NPTi2 (P63/mmc)
functional: DFT-LDA
electronic density of states near the Fermi level (within about 0.2 eV): 0.259 states/eV per atom

B2GaInN4 (Amm2), ε_[010] = +3.6%, uniaxial
functional: DFT-LDA
calculated min. direct gap: 1.802 eV

Cd4HgSeTe4 (I-4), ε_[110] = -2.4%, uniaxial
functional: Stillinger-Weber (force field)
remark: without LO-TO splitting
highest optical phonon frequency at Γ: 232 1/cm

Cd2HgSe3 (Cmc21)
functional: N12
remark: doubtful: the gap is so narrow that the bands may be crossed or inverted
calculated electronic band gap: 0.1 eV

RbRhS2 (R3m)
functional: rev-vdW-DF2
me*: 0.43 m₀

Be2S4SeZn3 (I-4m2)
functional: DFT (PBEsol)
remark: without LO-TO splitting
highest optical phonon frequency at Γ: 590 1/cm

NaBiZr2O6 (R3)
functional: r²SCAN+D3(BJ)-ATM
remark: without LO-TO splitting
highest optical phonon frequency at Γ: 779 1/cm

RuPtCuAl3 (I4/mmm)
functional: DFT-LDA
electronic density of states near the Fermi level (within about 0.4 eV): 0.253 states/eV per atom

BiLiOSe (P4/nmm), biaxially strained by -2.25% in the (001) plane
functional: M06
calculated min. direct gap: 3.417 eV

GaAl5N3P3 (P3m1)
functional: DFT (r2SCAN)
enthalpy of formation: -0.8 eV atom⁻¹

As4GeHg2Si (I-4), ε_[001] = -1%, uniaxial
functional: PBEsol+D3
volume per atom: 24 Å³/atom

CSi3 (P2/m)
functional: DFT (PBEsol)
remark: without LO-TO splitting
highest optical phonon frequency at Γ: 1019 1/cm